ωB97M-V/SMD//B3LYP-D4 run on fourth intermediate in the aqueous cleavage of the Si-O bond of Si(OH)F2-OSi(OH)3 (a cluster model of SiO2) by H2F3⁻, 3 further explicit waters, etchant at 1 mol/L, associative path; at this point: adduct finished: Wiberg index of the scissile Si–O bond to the leaving group = 0.39, q_IAO(central Si) = 1.99 e, q_IAO(leaving O) = -0.87 e
binary-encounter-Bethe (BEB) theory on Hartree-Fock orbitals with an ωB97M-V threshold run on gaseous V(OH)(OEt)3, name: triethoxo(hydroxo)vanadium (remark: not checked against measurements) finished: total electron-impact ionization cross section at the peak = 24.5 Å², electron kinetic energy at the ionisation cross-section peak (E_peak) = 86 eV
r2SCAN on r2SCAN+rVV10 geometries run on hydroxylated (0001) surface of hexagonal La2O3 with 10.0 OH groups per nm², C atom (in C2H6Al; bonded to 3 H and Al; one of 2 alike) of the adsorbed product of the step O-H* + AlMe3 → O-AlMe2* + CH4, areal coverage of 0.83 per square nanometer (remark: one of several forms of this termination; the surface is metastable, as it has a lower form; the product may have lower forms; a little less sure, as it converged slowly) finished: Bader charge on C in the core-hole state, including the charge of the hole = -1.32 e, number of electrons gained by the adsorbate on core-hole formation from Bader analysis, which overestimates the charge transfer = 0.11
PBEsol on HSE06 geometries run on anatase titanium dioxide, Ti-site Co (Co_Ti), charge +2, spin 3/2, about C1 symmetry, nucleus: O with 3 Ti at 1.91 to 2.00 Å, 4.21 Å from the atom with the most spin, mean of 2 alike (remark: a lower, rearranged state exists; another electronic state than HSE06's) finished: ¹⁷O A_iso = -1.66 MHz, ¹⁷O anisotropic HFCC A_aniso (A∥ = A_iso + 2A_aniso) = -2.26 MHz, integrated spin magnetization in the atom's Voronoi volume = 0.042 electrons
r2SCAN with half a core hole run on a-InGaO (In:Ga = 1:2), O atom (neighbours Ga at 1.82 Å (which has 4 O), Ga at 1.96 Å (3 O), In at 2.10 Å (5 O); 2.35 Å from the defect) at an O vacancy (charge 0; the missing O was bonded to 1 In and 2 Ga; nearest metals Ga at 1.5 Å, In at 1.9 Å, Ga at 2.4 Å, In at 3.2 Å and Ga at 3.6 Å), broadened by 1 eV, energy scale aligned to the experimental peak of ZnO (remark: not checked against measurements; a learned potential made the glass) finished: O K-edge σ_abs at peak 1 of 3 = 0.91 Mb, O K-edge XAS peak cross-section (peak 2 of 3) = 1.27 Mb, photoabsorption cross-section σ at the 3rd of 3 O K-edge peaks = 0.45 Mb
rev-vdW-DF2//r2SCAN+rVV10 run on YF3(010), ligand transfer F* + TiCl4 → Cl* + TiFCl3, which hands Cl to a top Y atom (originally bonded to 8 F), 1.66 nm² cell (remark: r2SCAN+rVV10 missed its lab check on barriers; a higher saddle may lie on the way; a lower path may exist; a more strongly bound state lies off this path; the saddle may be that of another motion) finished: overall activation barrier including product desorption (maximum energy increase from any state to a subsequent one) = 0.77 eV
ωB97M-V//ωB97X-D3(BJ) run on gaseous W(CO)5(NH3), name: amminepentacarbonyltungsten finished: C 2p AO contribution to the excess-electron MO (fragmented anion) = 46 %, O 2p AO contribution to the excess-electron MO (fragmented anion) = 20 %, W 5d AO contribution to the excess-electron MO (fragmented anion) = 18 %, excess-electron orbital weight outside the occupied shells of the isolated atoms (dissociated anion) = 7 %, root-mean-square (RMS) radius of the attached electron's orbital in the fragmented anion = 2.3 Å
HSE06 hybrid DFT run on silicon, complex of substitutional Te and substitutional Pt (Te_Si–Pt_Si), charge +1, spin 1/2, about Cs symmetry, nucleus: Pt with 3 Si at 2.32 to 2.33 Å and 1 Te at 2.59 Å, part of the defect and with the most spin (remark: transition-metal guests' couplings missed their lab check; much of the isotropic part may be the PAW potential's error; the orbital term is left out, and may be large) finished: isotropic hyperfine interaction a_iso with platinum-195 = -271 MHz
DFT (PBEsol) run on polar o-Hf0.5Zr0.5O2 with 12.5% of the cations replaced by Y and 3.12% of the O sites left vacant as compensation, (001) film, +2% biaxial strain, Hf14Zr14Y4O62 SQS cell, homogeneous polarization switching via Pbcm with O crossing the cation planes (remark: the same calculation in r2SCAN+rVV10 missed its lab check; real films switch at far lower fields) finished: homogeneous-switching coercive field from the path's steepest slope, forward = 16.9 MV/cm, Ec (intrinsic, max. path slope, backward) = 26.5 MV/cm
r2SCAN+rVV10 run on bare GaAs(110), surface As atom (bonded to 3 Ga, and to Ga of the adsorbate; 0.2 Å below the adsorbate-free surface's top heavy atom) beside intact adsorbed GaEt3, coverage 0.74 per nm² (remark: at best metastable, as a reacted form is lower) finished: length of the shortest arsenic–gallium bond = 2.42 Å, As-Ga bond length (max) = 2.47 Å, substrate–adsorbate bond distance d(As–Ga) = 2.60 Å
DD-PBE0 on HSE06 geometries run on wurtzite GaN (P63mc), Re on Ga's site, charge +3, spin 1/2, about Cs symmetry, nucleus: N with 1 Re at 1.86 Å and 3 Ga at 2.06 to 2.14 Å, 1.86 Å from the atom with the most spin (remark: the sign means little, as η is near 1) finished: e²Qq/h (¹⁴N) = -0.49 MHz
B3LYP-D4/C-PCM with 12 explicit outer waters run on aqueous species Fe(C3H4N2)3(H2O)3³⁺, octahedral, sextet, ligand bound by 3 ring N, protonated at ring N ×3; ligand, in any protonation state: imidazole finished: average distance between Fe and the coordinating ring N of the ligand = 2.089 Å, average Fe–OH₂ bond length = 2.059 Å, number of hydrogen bonds donated to outer-sphere water molecules = 7, hydrogen-bond number NHB (donor: outer waters, acceptor: solute) = 0.00
HSE06 hybrid DFT run on aluminum nitride, Al-site Tc (Tc_Al), charge -1, spin 5/2, about C3v symmetry, nucleus: Tc with 4 N at 2.14 to 2.15 Å, part of the defect and with the most spin (remark: transition-metal guests' couplings missed their lab check; the orbital term is left out, and may be large) finished: ⁹⁹Tc principal hyperfine coupling constant of smallest magnitude = -250 MHz, principal value of A(⁹⁹Tc) second largest in magnitude = -251 MHz, largest-magnitude principal component of the technetium-99 hyperfine interaction = -251 MHz, core-polarisation contribution to the ⁹⁹Tc Fermi contact term = -62.6 MHz
HSE06 hybrid DFT run on Zn-on-Hf substitutional defect near the amorphous HfO2/amorphous InGaZn4O7 heterointerface, 2.5 Å into amorphous HfO2 from interface 1, site bonded to 7 O, EF at the VBM of amorphous InGaZn4O7, vs hcp Zn and hcp Hf (remark: one site in one model; a hybrid's energy for a metal is a doubtful reference; not checked against measurements) finished: formation energy, charge state +1 = 7.94 eV, formation energy, charge state 0 = 9.19 eV, formation energy, charge state -1 = 11.11 eV, formation energy, charge state -2 = 12.63 eV
DFT-LDA run on a (110) superlattice of perovskite BaTiO3 and BaSnO3, 2 and 2 cation planes in turn, stress-free, space group Pma2, pseudocubic axes a ≤ b (remark: not checked against measurements) finished: a = 4.001 Å, unit-cell dimension b = 4.001 Å, cell parameter along the c axis = 4.059 Å, volume per formula unit = 64.98 Å³, average cation–anion–cation bond angle between linked octahedra = 176.8 degrees
HSE06 ΔSCF run on HfO2/SiO2/Si0.75Ge0.25(001) (channel strained to Si), Si atom (bonded to 1 H at 1.48 Å, 2 Si at 2.34 to 2.36 Å and 1 Ge at 2.39 Å; bonded to the added H; 1.5 Å into the Si0.75Ge0.25 from the Si0.75Ge0.25/SiO2 interface at the channel's upper face) at a Si vacancy with added 3 H (charge 0; spin moment 1 μB; 2.9 Å into the Si0.75Ge0.25 from the Si0.75Ge0.25/SiO2 interface at the channel's upper face) in a stack (remark: atoms' shifts narrowly missed their lab check; one small model of the interface; the alloy is an ordered stand-in; the mean of any spin-split line; the frozen core made Si's shifts 12% too large in test molecules) finished: Si 2p chemical shift relative to the same atom in the absence of the defect = -0.07 eV
r2SCAN ΔSCF on r2SCAN+rVV10 geometries run on uncovered, distorted (100) face of TaN in its cubic phase, Cl atom (bonded to B, and to Ta of the surface; one of 2 alike) of intact adsorbed BCl3, areal coverage of 0.65 per square nanometer (remark: its lab check passed, but had no case like this; the thin slab distorts; the surface is metastable, as it has a lower form; the slab is probably too thin, so it may be 0.4 eV off; a bond of the surface opens) finished: EB(Cl 2p3/2) (EF = 0, calibrated to one experimental line) = 200.43 eV
DD-PBE0 on HSE06 geometries run on boron nitride (F-43m), complex of B-site Si and B-site C (Si_B–C_B), charge +1, spin 1/2, about Cs symmetry, nucleus: N with 2 B at 1.49 Å and 1 Si at 1.63 Å, 2.07 Å from the atom with the most spin (remark: this charge is never the stable one) finished: ¹⁴N Fermi contact hyperfine constant = 67.5 MHz, ¹⁴N anisotropic hyperfine constant b (A∥ = a + 2b) = 7.70 MHz, e²Qq/h (¹⁴N) = -1.49 MHz, integrated spin magnetization in the atom's Voronoi volume = 0.144 electrons
HSE06 on r2SCAN geometries run on amorphous In-Ga oxide (In:Ga = 1:1), In atom (bonded to 5 O and 1 H; to 5 O without the defect; 2.14 Å from the defect) at an O vacancy holding one H (charge -1; as H on metal; the missing O was bonded to 3 In and 1 Ga; nearest metals Ga at 1.9 Å, In at 2.4 Å, In at 2.6 Å, In at 2.7 Å and In at 3.1 Å) (remark: such values missed their lab check, which had only other elements; a learned potential made the glass; it may ionize in a larger cell; metals trap two of the electrons, and in HSE06 such forms are almost never as stable as charge +1; includes a lasting rearrangement of the glass) finished: QCC C_Q for In-115 = -186 MHz
PBEsol ΔSCF on r2SCAN+rVV10 geometries run on ZrO2(-111) (monoclinic, clean surface), F atom (bonded to C; F-C 1.31 Å; one of 2 alike) of intact adsorbed hexafluorobutadiene, areal coverage of 0.75 per square nanometer (remark: its lab check passed, but had no case like this; at best metastable, as a reacted form is lower) finished: EB(F 1s) (adsorbate-free surface E_vac = 0, calibrated to one experimental line) = 693.28 eV
ωB97M-V/SMD//B3LYP-D4 run on Ge–Ge bond scission in Ge(GeH3)2(OH)-GeH3 (Ge cluster model) by aqueous OH⁻ in the presence of N(CH3)4⁺, 3 additional explicit water molecules, 1 M preassociated etchant, direct pathway without adduct formation (remark: this method missed its lab check) finished: relative electronic energy of the pre-reactive complex (separated reactants set to zero) = -66.0 kJ mol⁻¹, electronic energy of intermediate IM (target bond cleaved, entering group bonded to the central atom) measured from the separated-reactant limit = -20.9 kJ mol⁻¹, relative electronic energy of TS2 (H transfer, separated reactants as zero) = 16.9 kJ mol⁻¹, electronic energy change from the isolated reactants to the product complex = -49.1 kJ mol⁻¹
HISS run on gallium vacancy near the heterointerface of pseudomorphic Al0.25Ga0.75N grown on GaN(0001), d = 4.2 Å from interface 1 into Al0.25Ga0.75N, the Ga face (0001) of GaN against Al0.25Ga0.75N, 4-fold N coordination (remark: one site in one model; the same calculation in HSE06 missed its lab check) finished: 0/-1 trap level above the GaN valence band edge = 1.69 eV, -1/-2 trap level above the GaN valence band edge = 2.20 eV, -2/-3 trap level above the GaN valence band edge = 2.67 eV
r2SCAN+rVV10 run on Pca2₁ HfO2 with 6.25% Sn on the cation sites, (001) film, -2% biaxial strain, Hf30Sn2O64 SQS cell, homogeneous polarization switching via the tetragonal phase finished: mean anion–cation relative displacement = 0.594 Å, path-averaged effective charge of an anion = -2.01 e
HISS run on near-interface oxygen vacancy in the Al2O3/In-terminated InAs(001) stack, 1.1 Å into the amorphous Al2O3 from interface 2, the lower cation-terminated (001) face of InAs against Al2O3, at a site bonded to 2 Al + 1 In, Fermi level at the VBM of InAs, against O2 molecules (remark: one site in one model; not converged with the cell's size; a lower structure may be missing; not checked against measurements) finished: formation energy, charge state +2 = 3.14 eV